Calculated properties

## 4H-silicon carbide, Si-site vacancy complexed with a C antisite on the Si site, 4H polytype, charge -3, spin 1/2, on the hexagonal site of Si and the quasi-cubic site of Si, about Cs symmetry, nucleus: C with 1 C at 1.57 Å and 2 Si at 1.88 Å, with the most spin
hybrid DFT (HSE06) results
¹³C hyperfine tensor eigenvalue with the smallest absolute value: 57.7 MHz
intermediate-magnitude principal value of the ¹³C hyperfine tensor: 59.4 MHz
principal ¹³C hyperfine coupling constant of largest magnitude: 259 MHz
core polarisation term of the ¹³C isotropic HFCC: -77.9 MHz

## diamond (carbon), interstitial C, charge -1, spin 1/2, about C2v symmetry, nucleus: C with 4 C at 1.41 to 1.58 Å, 1.41 Å from the atom with the most spin, mean of 2 alike
hybrid DFT (HSE06) results
¹³C hyperfine tensor eigenvalue with the smallest absolute value: -23.1 MHz
intermediate-magnitude principal value of the ¹³C hyperfine tensor: -24.2 MHz
principal ¹³C hyperfine coupling constant of largest magnitude: -27.4 MHz
core polarisation term of the ¹³C isotropic HFCC: 3.60 MHz